Simulation summary

When orthorhombic CsKNO8Br [F222] is calculated with vdW-DF (remark: doubtful: the average over energy may be far from the value at the Fermi level itself, and can even change the other way), the DOS within ~0.4 eV of E_F is 0.631 states/eV per atom. When rhombohedral PbSiGe2 [R3m] is calculated with GGA-PBEsol, the DOS within ~0.4 eV of E_F is 0.161 states/eV per atom.